Computed values

SCAN run on Zr2PtIr3Si4 (P-4m2) (remark: doubtful: it includes the strain energy of another functional's geometry) finished: formation energy = -1.10 eV/atom
DFT-LDA run on CrPTe₃ (#12) (remark: doubtful: it includes the strain energy of another functional's geometry) finished: formation energy = 0.05 eV/atom
r2SCAN meta-GGA run on Zn₂SbMn₃O₈ (#166) (remark: not the ground state) finished: formation energy = -1.79 eV/atom
MACE-MPA-0 (machine-learned potential) run on Cs₂InBiI₆ (#148) finished: formation energy = -1.10 eV/atom
DFT-LDA run on CuGe₂P₃ (#44) (remark: doubtful: it includes the strain energy of another functional's geometry) finished: formation energy = -0.11 eV/atom
LAK run on Ag₂InGaGeO₆ (#5) (remark: doubtful: it includes the strain energy of another functional's geometry) finished: formation energy = -1.52 eV/atom
SevenNet-l3i5+D3(BJ) (machine-learned potential) run on CrVO4-type gallium phosphate finished: formation energy = -2.11 eV/atom [experimental value: GaPO4 (trigonal, P3121): formation enthalpy = -1413 kJ/mol]
HSE06 hybrid DFT run on ordered In₀.₅Al₁.₅NP (#156) (remark: doubtful: it includes the strain energy of another functional's geometry) finished: formation energy = -0.46 eV/atom